First-principles data

Q: What does r²SCAN+rVV10 give for SiH$_3$(NiPr$_2$) on an a-HfO$_2$ surface with an OH density of 6.7 nm⁻² (0.84 intact molecules per nm²) (remark: one small patch, and a learned potential made the glass)?
A: The shortest bond from adsorbate H to surface Hf is 2.35 Å and the largest change in Si-H bond length on adsorption is 0.015 Å.

Q: What does r²SCAN+rVV10 give for perovskite CaTiO3 with 4 La for Ca and 4 Al for Ti in 8 formula units (one quasi-random cell, stress-free, space group P1) (remark: not checked against measurements)?
A: The mean bond length of Ca is 2.554 Å, the shortest bond of Ca is 2.397 Å, the effective coordination number of Ca is 9, the largest displacement of Ca from its ideal site is 0.21 Å, the mean bond length of La is 2.603 Å and the shortest bond of La is 2.403 Å.